| Formula | Case | Functional | Remark | Result |
|---|---|---|---|---|
| O vacancy carrying 2 added F near the interface of an Al2O3 layer on As-terminated GaAs(001) | interface 1 (upper GaAs(001), As-terminated, against Al2O3) + 1.8 Å into a-Al2O3 | DFT-HSE06 | one site in one model; not checked against measurements | binding energy (positive if bound) relative to 2 free F atoms (charge 0 before and after) 11.26 eV; binding energy (positive if bound) relative to 2 free F atoms (Fermi level at the VBM of GaAs) 11.26 eV; binding energy (positive if bound) relative to 2 free F atoms (Fermi level at mid-gap of GaAs) 11.26 eV; binding energy (positive if bound) relative to 2 free F atoms (Fermi level at the CBM of GaAs) 11.26 eV |
| V_O with 2 added F near the a-ZrO2/a-Al2O3 interface | 0.1 Å deep in a-Al2O3, measured from interface 1 | DFT-r2SCAN | one site in one model; the defect moves or rebonds away from this site; includes a wider rearrangement of the stack; its depth differs with its charge; not checked against measurements | binding energy (positive if bound) relative to 2 free F atoms (charge +1 before and after) 8.28 eV |
| O vacancy with added 2 F near the interface of SiO2 on relaxed Si0.25Ge0.75(001) | 0.0 Å deep in a-SiO2, measured from interface 1 | DFT-HSE06 | one site in one model; not checked against measurements | binding energy (positive if bound) relative to 2 free F atoms (charge 0 before and after) 9.66 eV; binding energy (positive if bound) relative to 2 free F atoms (Fermi level at the VBM of Si0.25Ge0.75) 9.66 eV; binding energy (positive if bound) relative to 2 free F atoms (Fermi level at mid-gap of Si0.25Ge0.75) 9.66 eV; binding energy (positive if bound) relative to 2 free F atoms (Fermi level at the CBM of Si0.25Ge0.75) 9.66 eV |
| an O vacancy with added 2 F near the interface of amorphous HfO2 on amorphous SiO2 | 2.7 Å into the amorphous HfO2 from interface 1 | HISS | one site in one model; includes a wider rearrangement of the stack; not checked against measurements | binding energy (positive if bound) relative to 2 free F atoms (charge 0 before and after) 12.43 eV; binding energy (positive if bound) relative to 2 free F atoms (Fermi level at the CBM of amorphous HfO2) 12.43 eV |